{"compound": "Na₂DyBiSe₄", "space_group": "P2/m", "method": "r²SCAN+rVV10 shifted to the HSE06 gap", "refractive index at 589 nm (nearly perpendicular to the ab plane)": 2.84, "refractive index at 589 nm (at 7° from a)": 3.14, "refractive index at 589 nm (along b)": 3.17}
{"compound": "Ba2PbTe3", "space_group": "Immm", "method": "r²SCAN+rVV10", "electron mass (along b) [m_e]": 0.075, "electron mass (along a) [m_e]": 1.4, "electron mass (along c) [m_e]": 16}
{"compound": "ScMn₆Sn₄Ge₂", "space_group": "P6/mmm", "method": "r2SCAN meta-GGA", "quadrupole coupling size (Mn) [MHz]": 38.0, "highest NQR line (Mn) [MHz]": 10.5, "field gradient Vzz (Ge) [×10²¹ V/m²]": -11.6, "field gradient's asymmetry (Ge)": 0.45, "quadrupole coupling size (Ge) [MHz]": 54.9, "highest NQR line (Ge) [MHz]": 9.01}
{"compound": "TlSr2FeO5", "space_group": "Cmc21", "method": "r²SCAN+U shifted to the HSE06 gap", "refractive index at 589 nm (along a)": 2.25, "refractive index at 589 nm (along b)": 2.15, "refractive index at 589 nm (along c)": 2.19}